r²SCAN run on amorphous InGaZnO4, O atom (bonded to 1 In, 1 Ga and 1 Zn; 2.83 Å from the defect) at interstitial H (charge +1; as a hydroxyl; nearest metals Ga at 2.3 Å, Ga at 2.4 Å, Zn at 2.6 Å, Zn at 2.6 Å and Ga at 2.9 Å) (remark: such values missed their lab check; a learned potential made the glass) finished: ¹⁷O C_Q = 3.99 MHz, EFG asymmetry parameter η = 0.73